Calculations on ordered Ta$_{0.25}$Nb$_{0.75}$As$_{0.5}$Sb$_{0.5}$ (Pmm2) with LDA yield a calculated energy gap between occupied and unoccupied states of 0.000 eV.